methylated amorphous SiO2 as a model for SiOCH, with 2.8 Si–CH3 nm⁻² and 1.4 OH nm⁻², reaction O-H* + Ru(EtCp)(dmpd) → O-Ru(EtCp)* + Hdmpd (Ru(EtCp)(dmpd) = (2,4-dimethylpentadienyl)(ethylcyclopentadienyl)ruthenium) at a full inhibitor layer of acetic acid (bound by AcOH + OH* → C2H3O2* + H2O; 0.7 per nm²), cell footprint 1.45 nm²
functional: r2SCAN+rVV10
remark: one patch of a glass that a learned potential made; the slab may have a lower form
length of the reacting H–C bond in the transition-state structure: 1.44 Å
length of the reacting Ru–O bond in the transition-state structure: 2.16 Å
length of the reacting O–H bond in the transition-state structure: 1.17 Å
d(Ru–C)_TS, shortest of 5 reacting pairs: 2.15 Å
longest of 5 reacting Ru–C distances in the TS geometry: 3.51 Å

a-Si3N4 with an areal density of 4.3 per nm² for NH2 and 4.3 per nm² for NH, reaction N-H* + Ru(tmm)(CO)3 → N-Ru(CO)3(tmm·H)* (Ru(tmm)(CO)3 = tricarbonyl(trimethylenemethane)ruthenium) at a full inhibitor layer of hexafluoroacetylacetone (enol) (bound by Hhfac + NH2* → C5HO2F6* + NH3; 1.7 per nm²), less one molecule per cell,, cell footprint 1.16 nm²
functional: r2SCAN+rVV10
remark: one patch of a glass that a learned potential made; the slab has a lower form
length of the reacting H–C bond in the transition-state structure: 2.32 Å
length of the reacting Ru–N bond in the transition-state structure: 2.87 Å
length of the reacting N–H bond in the transition-state structure: 1.02 Å
length of the reacting Ru–C bond in the transition-state structure: 3.13 Å

a-Al2O3 (7.2 OH/nm²), reaction O-H* + Ru(tmm)(CO)3 → O-Ru(CO)3(tmm·H)* (Ru(tmm)(CO)3 = tricarbonyl(trimethylenemethane)ruthenium) at a full inhibitor layer of (dimethylamino)trimethylsilane (bound by SiMe3(NMe2) + H* → SiC3H9* + C2H7N; 2.7 per nm²), less one molecule per cell,, cell footprint 1.11 nm²
functional: r2SCAN+rVV10
remark: one patch of a glass that a learned potential made; the slab has a lower form
length of the reacting H–C bond in the transition-state structure: 2.24 Å
length of the reacting Ru–O bond in the transition-state structure: 2.82 Å
d(O–H)_TS, shortest of 3 reacting pairs: 0.96 Å
longest of 3 reacting O–H distances in the TS geometry: 2.71 Å
length of the reacting Ru–C bond in the transition-state structure: 3.21 Å

a-HfO2 (6.7 OH/nm²), reaction O-H* + Ru(tmm)(CO)3 → O-Ru(CO)3(tmm·H)* (Ru(tmm)(CO)3 = tricarbonyl(trimethylenemethane)ruthenium) at a full inhibitor layer of bis(dimethylamino)dimethylsilane (bound by SiMe2(NMe2)2 + H* → SiC4H12N* + C2H7N; 1.7 per nm²), cell footprint 1.19 nm²
functional: r2SCAN+rVV10
remark: one patch of a glass that a learned potential made
length of the reacting H–C bond in the transition-state structure: 1.30 Å
length of the reacting Ru–O bond in the transition-state structure: 2.11 Å
length of the reacting O–H bond in the transition-state structure: 1.29 Å
length of the reacting Ru–C bond in the transition-state structure: 3.21 Å

a-TiO2 (4.1 OH/nm²), reaction [C4H9O3P]H* + Ru(EtCp)2 → [C4H9O3P]Ru(EtCp)* + EtCpH (Ru(EtCp)2 = bis(ethylcyclopentadienyl)ruthenium) at a full inhibitor layer of butylphosphonic acid (bound by BuPO3H2 + OH* → PC4H10O3* + H2O; 3.4 per nm²), cell footprint 1.46 nm²
functional: r2SCAN+rVV10
remark: one patch of a glass that a learned potential made
length of the reacting H–C bond in the transition-state structure: 1.40 Å
length of the reacting Ru–O bond in the transition-state structure: 2.13 Å
length of the reacting O–H bond in the transition-state structure: 1.21 Å
d(Ru–C)_TS, shortest of 5 reacting pairs: 2.30 Å
longest of 5 reacting Ru–C distances in the TS geometry: 3.47 Å